PET-OMat-S (machine-learned potential) gives tetragonal CdPt5As (P4/mmm, no. 123) a frequency of the lowest Γ-point optical mode (negative values denote imaginary frequencies) of 58.73 cm^-1.

HSE12 gives cubic Ir7Ga (Fm-3m, no. 225) a frequency of the lowest Γ-point optical mode (negative values denote imaginary frequencies) of 92.89 cm^-1.

SevenNet-l3i5 (machine-learned potential) predicts that ZrNi2Si2 (I4/mmm) (-1.2% biaxial strain in the (001) plane) has a frequency of the lowest Γ-point optical mode (negative values denote imaginary frequencies) of 142.2 cm^-1.

GGA-PBEsol predicts that tetragonal Cu2ZnAsS4 (I-42m, no. 121) has a frequency of the lowest Γ-point optical mode (negative values denote imaginary frequencies) of 77.60 cm^-1.

r2SCAN+rVV10 gives monoclinic CoPb2I6 (C2/m, no. 12) a frequency of the lowest Γ-point optical mode (negative values denote imaginary frequencies) of 13.03 cm^-1.

HSE06 predicts that tetragonal AgInCl4 (I-4, no. 82) (under an applied pressure of 3 GPa) has a frequency of the lowest Γ-point optical mode (negative values denote imaginary frequencies) of 34.80 cm^-1.

SevenNet-0 (machine-learned potential) gives tetragonal FePtCoNi5 (P4/mmm, no. 123) a frequency of the lowest Γ-point optical mode (negative values denote imaginary frequencies) of 96.28 cm^-1.

r²SCAN predicts that β-TeO3 has a frequency of the lowest Γ-point optical mode (negative values denote imaginary frequencies) of 228.9 cm^-1, a κ_l,avg (300 K) of 59.93 W/(m·K), a lattice thermal conductivity κ_⊥ (normal to c) at room temperature of 51.07 W/(m·K), a κ_ph ∥ c at room temperature of 77.64 W/(m·K) and an isotopically pure lattice thermal conductivity κ_pure at room temperature, averaged over x, y and z of 62.24 W/(m·K).

GGA-PBEsol gives trigonal Sn3Ge2Si3 (P3m1, no. 156) a frequency of the lowest Γ-point optical mode (negative values denote imaginary frequencies) of 32.51 cm^-1.

PET-MAD-S 1.6+D3(BJ) (machine-learned potential) gives orthorhombic Rb2PdF3I (Amm2, no. 38) a frequency of the lowest Γ-point optical mode (negative values denote imaginary frequencies) of 44.47 cm^-1.

HISS predicts that cubic NbMnFeSn (F-43m, no. 216) has a frequency of the lowest Γ-point optical mode (negative values denote imaginary frequencies) of 194.0 cm^-1.

MACE-MPA-0 (machine-learned potential) predicts that cubic Sr2ScAlO6 (Fm-3m, no. 225) has a frequency of the lowest Γ-point optical mode (negative values denote imaginary frequencies) of 12.82 cm^-1.

r²SCAN predicts that orthorhombic CoCuPd8 (Cmmm, no. 65) (under an applied pressure of 3 GPa) has a frequency of the lowest Γ-point optical mode (negative values denote imaginary frequencies) of 88.06 cm^-1.

GGA-PBEsol predicts that trigonal Mg2Zn2S3Te (P3m1, no. 156) (under an applied pressure of 4 GPa) has a frequency of the lowest Γ-point optical mode (negative values denote imaginary frequencies) of 26.14 cm^-1.

r²SCAN gives trigonal BaLuO6I (P312, no. 149) (+1% (0001) biaxial strain) a frequency of the lowest Γ-point optical mode (negative values denote imaginary frequencies) of 73.51 cm^-1.

GGA-PBEsol gives trigonal LaAlSi2 (P-3m1, no. 164) a frequency of the lowest Γ-point optical mode (negative values denote imaginary frequencies) of 84.06 cm^-1.

r²SCAN gives cubic Ba2GaTaO6 (Fm-3m, no. 225) a frequency of the lowest Γ-point optical mode (negative values denote imaginary frequencies) of 131.9 cm^-1.

MACE-MPA-0 (machine-learned potential) predicts that tetragonal ScSbSe (P4/nmm, no. 129) (uniaxial strain ε = +3% along [001]) has a frequency of the lowest Γ-point optical mode (negative values denote imaginary frequencies) of 52.42 cm^-1.

GGA-PBEsol gives rhombohedral Al4N2PAs (R3m, no. 160) a frequency of the lowest Γ-point optical mode (negative values denote imaginary frequencies) of 66.97 cm^-1.

HSE06 gives monoclinic Si3GeC6 (Cm, no. 8) (+0.75% (100) biaxial strain) a frequency of the lowest Γ-point optical mode (negative values denote imaginary frequencies) of 173.6 cm^-1.

HSE06 predicts that orthorhombic La2B3C (Imm2, no. 44) has a frequency of the lowest Γ-point optical mode (negative values denote imaginary frequencies) of -36.81 cm^-1.

GGA-PBEsol predicts that tetragonal Sr4As2N (I4/mmm, no. 139) has a frequency of the lowest Γ-point optical mode (negative values denote imaginary frequencies) of 58.85 cm^-1.

r²SCAN predicts that orthorhombic CsPbBr3 (Cmcm, no. 63) (+3.6% biaxial strain in (010), no Poisson relaxation) has a frequency of the lowest Γ-point optical mode (negative values denote imaginary frequencies) of -29.46 cm^-1, a ⟨ε_∞⟩ of 3.622 and a zero-frequency electronic refractive index (directional average) of 1.903.

GGA-PBEsol predicts that Ti2CuAg3 (P-6m2) has a frequency of the lowest Γ-point optical mode (negative values denote imaginary frequencies) of 33.76 cm^-1.

GGA-PBEsol gives MgCdSn2Sb4 (I-4) a frequency of the lowest Γ-point optical mode (negative values denote imaginary frequencies) of 33.31 cm^-1.

r²SCAN predicts that orthorhombic Tl2PdCl3Br (Amm2, no. 38) (uniaxial strain ε = -1.6% along [001]) has a frequency of the lowest Γ-point optical mode (negative values denote imaginary frequencies) of 32.91 cm^-1, a ⟨ε_∞⟩ of 3.827 and a zero-frequency electronic refractive index (directional average) of 1.956.

r²SCAN gives monoclinic CsGaSe2 (C2/c, no. 15) (under an applied pressure of 0.5 GPa) a frequency of the lowest Γ-point optical mode (negative values denote imaginary frequencies) of 29.11 cm^-1, a ⟨ε_∞⟩ of 4.113 and a zero-frequency electronic refractive index (directional average) of 2.028.

PET-OMat-S (machine-learned potential) gives Ag3Ga (Pm-3m) (-0.8% biaxial strain in the (111) plane) a frequency of the lowest Γ-point optical mode (negative values denote imaginary frequencies) of 80.63 cm^-1.

r²SCAN gives tetragonal CuIn3Sb2Te2 (P-4m2, no. 115) (uniaxial strain ε = -2% along [100]) a frequency of the lowest Γ-point optical mode (negative values denote imaginary frequencies) of 35.44 cm^-1.

SevenNet-0 (machine-learned potential) gives cubic CeAg2Cd (Fm-3m, no. 225) (same cell size and shape as CeAg2In) a frequency of the lowest Γ-point optical mode (negative values denote imaginary frequencies) of 69.97 cm^-1.

MACE-MPA-0 (machine-learned potential) gives rhombohedral Ba2AgCu (R3m, no. 160) (-2% (11-20) biaxial strain) a frequency of the lowest Γ-point optical mode (negative values denote imaginary frequencies) of 50.61 cm^-1.

HSEsol predicts that cubic SrCaAlGa (F-43m, no. 216) has a frequency of the lowest Γ-point optical mode (negative values denote imaginary frequencies) of 76.22 cm^-1.